Computed values

When Hf₂NSn [R3m] is calculated with DFT (PBEsol), the bulk modulus K is 163 GPa. When CaPt₃Y₂ [P4/mmm] is calculated with DFT (r2SCAN), the near-Fermi-level density of states (DOS, window half-width ≈ 0.2 eV) is 0.451 states/eV per atom, the isotropically averaged Drude plasma energy is 6.279 eV, the in-plane Drude plasma frequency is 6.316 eV, the c-axis unscreened plasma energy is 6.204 eV, the bulk resistivity × MFP, directional mean is 10.84 10⁻¹⁶ Ω m² and the basal-plane ρλ is 10.51 10⁻¹⁶ Ω m². We ran DFT (r2SCAN) on Ga₂O₇Si₂ [C2/m] (remark: doubtful) and found that its hole eff. mass (directional harmonic avg.) is 1.598 mₑ. We ran HSE03 on Ni2In-type CoGeMn (+3% [112̄0] uniaxial strain) and found that its average volume per atom is 13.6 Å³ per atom. When PdRh [P6̄m2] is calculated with DFT (LDA), the average volume per atom is 13.8 Å³ per atom. When TaMo5 [Cmmm] (+1% biaxial strain in the (001) plane) is calculated with r2SCAN+SOC, the computed band gap is 0.00 eV. When Ni₂Ti [Fd3̄m] (+1.6% [001] uniaxial strain) is calculated with WC, the near-Fermi-level density of states (DOS, window half-width ≈ 0.2 eV) is 1.343 states/eV per atom. When ordered MgSn₀.₅Si₀.₅As₂ [I4̄] (lattice parameters set to Cd₂SnSiAs₄ values) is calculated with HISS, the computed lowest direct bandgap is 2.206 eV. When CaSSeZn [P4̄m2] is calculated with DFT (PBEsol), the electron band mass is 0.22 mₑ. We ran optB88-vdW on CsVI6 [C2/m] and found that its near-Fermi-level density of states (DOS, window half-width ≈ 0.2 eV) is 0.866 states/eV per atom, its spin polarisation of the electronic states near the Fermi level is 54.94 % and its maximum site-projected spin moment is 1.263 μ_B. When Cu2CdVS2Se2 [Fmm2] (on the lattice of Cu2CdSnS2Se2) is calculated with hybrid DFT (HSE06) (remark: doubtful), the computed band gap is 0.49 eV. We ran DFT (PBEsol) on Al₂InN₇Sc₄ [R3m] and found that its orientationally averaged refractive index in the long-wavelength limit is 2.962.